ordered Sn$_{0.25}$Si$_{0.75}$O$_{2}$ in #65, Cmm2 order | PBEsol | lattice constant a 6.222 Å | lattice constant b 6.040 Å | lattice constant c 5.673 Å | density 5.156 g/cm³ | mean distance to the nearest neighbour 1.809 Å
monoclinic InGaO$_{3}$, +1.6% biaxial strain in the (001) plane, other dimensions held | PET-OMAD-S (machine-learned potential) | energy relative to the unstrained cell 6.407 meV/atom | mean in-plane stress, positive in tension 4.926 GPa